Computed values

GaAlS3 (P1), neutral Al vacancy (4-fold site), 30-atom cell, from the pure elements
functional: PET-OMat-S (machine-learned potential)
formation energy: 4.70 eV

HgSbAs (R3m), (11-20) surface, 9.7 Å film
functional: HSE06
remark: doubtful: it includes the strain energy of another functional's geometry
surface energy: 0.03 J/m2

hexagonal Zr₃PdAu₂Zn₃ (No. 189), (101̄0) facet, slab thickness = 6.4 Å
functional: PBEsol
work function: 4.10 eV

monoclinic MoOCl₃ (No. 5), neutral Cl monovacancy (V_Cl) (site 1 of 3), 30-atom simulation cell
functional: LDA
net spin moment of the cell: 6.998 μB
largest spin moment on one atom: 0.993 μB

TiMo2NbTe4Se4 (Pm)
functional: HSE06
remark: doubtful: it includes the strain energy of another functional's geometry
formation energy: -0.65 eV/atom

trigonal YbAl₂Ge₂ (No. 164), (0001) facet, slab thickness = 6.7 Å
functional: PBEsol
surface energy: 0.99 J/m2

trigonal SrLaAg₂Ge₂ (No. 164)
functional: r²SCAN+SOC
remark: doubtful: it includes the strain energy of another functional's geometry
formation energy: -0.61 eV/atom

cubic Sc₂FePt (No. 225), Al at the Fe position (Al_Fe), sublattice concentration 1/8
functional: HSE06
remark: doubtful: it includes the strain energy of another functional's geometry
substitution energy: -3.07 eV

rhombohedral Co₂NiAl₅ (No. 166), Cu at the Co position (Cu_Co), 25% Cu doping
functional: r²SCAN
density of states within about 0.4 eV of the Fermi level: 0.600 states/eV per atom
spin polarisation near the Fermi level: -44.38 %
net spin moment of the cell: 6.273 μB
largest spin moment on one atom: 1.782 μB

Ca2CuFeO3S, (100) film, about 8 Å thick, with Al for the outermost Fe
functional: PBEsol
net magnetic moment: 0.23 μB/atom

triclinic Ta₁₀CuPd (No. 2)
functional: HSE12s
volume: 17.4 Å³/atom

Sc2CoGa (P4/mmm), Rh substituting for Co, 1 in 8
functional: PBEsol
substitution energy: -1.14 eV

monoclinic AgZnBi (No. 12), neutral Bi antisite on the Ag site (Bi_Ag), 24-atom simulation cell
functional: PBEsol
mean outward shift of the defect site's first shell of neighbours: 0.134 Å
largest shift of a host atom: 0.216 Å

Ca2AgN (Cmcm), (001) surface, 4.9 Å film
functional: SG4
remark: doubtful: it includes the strain energy of another functional's geometry
surface energy: 0.67 J/m2

monoclinic GaAl₃P₂Sb₂ (No. 8)
functional: HSE06
lattice constant a: 13.58 Å
lattice constant b: 4.110 Å
lattice constant c: 7.126 Å
density: 3.867 g/cm³
mean distance to the nearest neighbour: 2.446 Å
β of the conventional cell: 100.0 °

triclinic KIBr₆ (No. 2), neutral H interstitial defect (Hᵢ), 24-atom simulation cell
functional: PBEsol
calculated gap between filled and empty levels: 0.421 eV